Computed values

[PBEsol] monoclinic Pb₄S₂Se (space group C2/m): density of states within about 0.4 eV of the Fermi energy = 0.342 states/eV per atom, E_mix (ref. Pb₄S₃ and Pb₄Se₃, both R3̄m) = 1.218 meV atom⁻¹
[vdW-DF2] orthorhombic In₄N₂PSb (space group Amm2), Sn replacing Sb, 1 in 4: density of states within about 0.4 eV of the Fermi energy = 0.170 states/eV per atom
[PBEsol] cubic AlMo₂W (space group Fm3̄m), neutral Mo-on-Al antisite, 32-atom cell: density of states within about 0.4 eV of the Fermi energy = 0.849 states/eV per atom
[HSE06] monoclinic Ba₃F₃N(010) surface (space group P2₁/m), 8.0 Å film: IP = 2.6 eV
[AM05] cubic Br₃SbSr₃ (space group Pm3̄m), neutral Sb vacancy, 28-atom cell, from the pure elements (remark: doubtful: it includes the strain energy of another functional's geometry): defect formation energy = 3.8 eV
[PET-OMAD-S (machine-learned potential)] tetragonal Au₄CuGa₃La₂ (space group P4̄m2): Hill shear modulus = 11.90 GPa, isotropic Young's modulus in the Voigt–Reuss–Hill (VRH) scheme = 34.32 GPa, single-crystal elastic constant C11 = 106.6 GPa, single-crystal elastic constant C12 = 87.97 GPa, single-crystal elastic constant C13 = 96.49 GPa, single-crystal elastic constant C33 = 120.9 GPa
[r2SCAN] rock-salt neptunium monotelluride(110) surface, 6.5 Å film: density of states within about 0.2 eV of the Fermi energy = 0.788 states/eV per atom, DOS spin polarization near E_F = 60.53 %, maximum local spin moment = 4.403 μ_B
[PBEsol] Ta2VO6 (space group P42/mnm), Se substituting for O (site 2 of 2), 1 in 24 (remark: not the ground state; doubtful: the moment doesn't fit the electron count, so bands are partly filled on this k-mesh): total magnetic moment per cell = 11.33 μ_B, maximum local spin moment = 1.966 μ_B